We ran DFT (LDA) on Sn3Se4S2 [Cm] (remark: doubtful: it includes the strain energy of another functional's geometry) and found that its energy of mixing from SnS2 and SnSe2 in the R-3m structure is 6.753 meV/atom.